DFT results

| crystal | system | functional | remark | substitutional chlorine energy relative to the most stable chlorine state there [eV] | relative energy of the substitutional Cl–vacancy pair on Cu sites, referenced to the most stable Cl state there [eV] | excess energy of interstitial or interstitialcy Cl over the most favorable Cl state there [eV] |
|---|---|---|---|---|---|---|
| Cl diffusion along the coincidence interface of Cu(111) with bcc Ta(110) | 14:10 surface cells in registry, relative rotation 10.2°, tantalum strained by 3.1% and -2.7% | RPBE | the same calculation in r2SCAN missed its lab check; an idealized interface | 0.24 | 0.00 | 0.26 |